Calculated properties

Within rigid-ion Morse (force field), TiSiO4 (I-4, #82) is found to have a min. optical phonon freq. at Γ (imag. as negative) of 79.07 cm⁻¹.
ordered Hf0.25Zr0.75O2 (I-42m, #121) was studied in DFT-PBE, where its m_e* equals 0.85 m0.